First-principles data

We ran r²SCAN+rVV10 on a C atom (bonded to 3 H and C; one of 4 alike) of intact adsorbed SiH3(NiPr2) on a-HfO2 (6.7 OH/nm²) (adsorption density 0.84 nm⁻²) (remark: one small patch, and a learned potential made the glass) and found that its bond length C-H is 1.09 Å, its bond length C-C is 1.53 Å and its height above the adsorbate-free surface's top heavy atom is 2.6 Å.
We ran r²SCAN+rVV10 on a C atom (in C6H15O3Si; bonded to 3 H and C; one of 3 alike) of the adsorbed product of the step N-H* + Si(OEt)4 → N-Si(OEt)3* + EtOH on β-Si3N4(0001) surface with 6.0 NH2 and 6.0 NH groups per nm² (adsorption density 0.67 nm⁻²) (remark: the product may have lower forms) and found that its bond length C-H is 1.09 Å, its bond length C-C is 1.52 Å and its height above the adsorbate-free surface's top heavy atom is 2.7 Å.
We ran r²SCAN+rVV10 on a C atom (bonded to H and 2 C; one of 2 alike) of intact adsorbed RuCp2 on adsorbate-free Mo (110) facet (adsorption density 0.89 nm⁻²) (remark: partly dissociated, with a bond stretched by over 18%) and found that its bond length C-H is 1.08 Å, its bond length C-C is 1.41 Å and its height above the adsorbate-free surface's top heavy atom is 3.2 Å.
We ran r²SCAN+rVV10 on a C atom (in C6H7; bonded to 3 H and C) of reacted Pt(MeCp)Me3 (split into C8H13Pt (on Si) and CH3 (on Si)) on bare Si(100) slab with p(2×2) dimer buckling (adsorption density 0.85 nm⁻²) (remark: other products may be lower) and found that its bond length C-H is 1.09 Å, its bond length C-C is 1.53 Å and its height above the adsorbate-free surface's top heavy atom is 1.6 Å.
We ran r²SCAN+rVV10 on a C atom (in C2H5Zn; bonded to 2 H, C and Zn) of the adsorbed product of the step ZnEt2 → ZnEt* + Et* on O-precovered Ru(0001) (0.25 ML, hcp sites, 2×2) (adsorption density 0.99 nm⁻²) (remark: the product may have lower forms) and found that its bond length C-H is 1.09 Å, its bond length C-C is 1.53 Å, its bond length C-Zn is 1.95 Å and its height above the adsorbate-free surface's top heavy atom is 2.9 Å.
We ran r²SCAN+rVV10 on a C atom (in C3H7ClSi; bonded to 3 H and C) of the adsorbed product of the step O-H* + O-Si(nPr)Cl2* → (O)2Si(nPr)Cl* + HCl (earlier: Si(nPr)Cl3 binds at O-H and loses Cl as HCl) on a-SiO2 (4.1 OH/nm²) (adsorption density 0.69 nm⁻²) (remark: one small patch, and a learned potential made the glass; the surface is metastable, as it has a lower form; the product may have lower forms) and found that its bond length C-H is 1.09 Å, its bond length C-C is 1.52 Å and its height above the adsorbate-free surface's top heavy atom is 3.1 Å.
When a C atom (bonded to 2 H and O) of intact adsorbed HCHO on a-Al2O3 (7.2 OH/nm²) (adsorption density 0.90 nm⁻²) is calculated with r²SCAN+rVV10 (remark: one small patch, and a learned potential made the glass; the surface is metastable, as it has a lower form; at best metastable, as a reacted form is lower), the bond length C-H is 1.10 Å, the bond length C-O is 1.22 Å and the height above the adsorbate-free surface's top heavy atom is 0.8 Å.
We ran r²SCAN+rVV10 on a C atom (in C9H24HfN3; bonded to 3 H and C; one of 3 alike) of the adsorbed product of the step Ge-H* + Hf(NEtMe)4 → Ge-Hf(NEtMe)3* + HNEtMe on Ge(100)-(2×1) with the dangling bond of every dimer atom saturated by one H (adsorption density 0.78 nm⁻²) (remark: the product may have lower forms) and found that its bond length C-H is 1.09 Å, its bond length C-C is 1.51 Å and its height above the adsorbate-free surface's top heavy atom is 4.8 Å.
We ran r²SCAN+rVV10 on a C atom (bonded to 2 H, C and Al; one of 2 alike) of intact adsorbed AlEt3 on NiSi(010) (clean surface, Pnma indexing, b = shortest axis) (adsorption density 0.89 nm⁻²) (remark: the thin slab distorts; the surface is metastable, as it has a lower form; at best metastable, as a reacted form is lower) and found that its bond length C-H is 1.10 Å, its bond length C-C is 1.53 Å, its bond length C-Al is 1.98 Å and its height above the adsorbate-free surface's top heavy atom is 3.3 Å.
When a C atom (in C5H5; bonded to H and 2 C, and to Ru of the surface; one of 5 alike) of reacted MgCp2 (split into C5H5Mg (on Al and Ru) and C5H5 (on Ru)) on pristine RuAl(110) (adsorption density 1.00 nm⁻²) is calculated with r²SCAN+rVV10 (remark: other products may be lower), the bond length C-H is 1.08 Å, the shortest bond length C-C is 1.43 Å, the longest bond length C-C is 1.44 Å, the bond length C-Ru (to the surface) is 2.12 Å and the height above the adsorbate-free surface's top heavy atom is 2.3 Å.
We ran r²SCAN+rVV10 on a C atom (in CH3; bonded to 3 H, and to 3 Cu of the surface) of reacted (3-dimethylaminopropyl)dimethylindium (split into C6H15InN (on Cu) and CH3 (on Cu)) on adsorbate-free Cu (111) facet (adsorption density 1.14 nm⁻²) (remark: other products may be lower) and found that its bond length C-H is 1.10 Å, its shortest bond length C-Cu (to the surface) is 2.19 Å, its longest bond length C-Cu (to the surface) is 2.24 Å and its height above the adsorbate-free surface's top heavy atom is 1.7 Å.
We ran r²SCAN+rVV10 on a C atom (in C2H5O; bonded to 2 H, O and C) of reacted EtOH (split into C2H5O (on Ta) and H (on Ta)) on bare Ta(110) (coverage 0.81 per nm²) (remark: other products may be lower) and found that its bond length C-H is 1.09 Å, its bond length C-O is 1.47 Å, its bond length C-C is 1.50 Å and its height above the adsorbate-free surface's top heavy atom is 2.8 Å.
We ran r²SCAN+rVV10 on a C atom (bonded to H and 2 C; one of 3 alike) of intact adsorbed MgCp2 on a-InGaZnO4 (6.9 OH/nm²) (adsorption density 0.86 nm⁻²) (remark: one small patch, and a learned potential made the glass; the surface is metastable, as it has a lower form; partly dissociated, with a bond stretched by over 18%; a bond of the surface opens) and found that its bond length C-H is 1.08 Å, its shortest bond length C-C is 1.39 Å, its longest bond length C-C is 1.42 Å and its height above the adsorbate-free surface's top heavy atom is 0.5 Å.
When a C atom (bonded to 3 H and C; one of 4 alike) of gaseous bis(acetylacetonato)platinum (Pt(acac)2) (isolated molecule) is calculated with r²SCAN+rVV10, the bond length C-H is 1.09 Å and the bond length C-C is 1.50 Å.
We ran r²SCAN+rVV10 on a C atom (in C4H10Ga; bonded to 3 H and C; C-C 1.53 Å) of reacted GaEt3 (split into C4H10Ga (on W) and C2H5 (on W)) on bare W(110) (coverage 0.88 per nm²) (remark: other products may be lower) and found that its bond length C-H is 1.09 Å and its height above the adsorbate-free surface's top heavy atom is 4.2 Å.
We ran r²SCAN+rVV10 on a C atom (bonded to 3 H and C; one of 3 alike) of gaseous tert-butylamine (tBuNH2) (single molecule in vacuum) and found that its bond length C-H is 1.09 Å and its bond length C-C is 1.53 Å.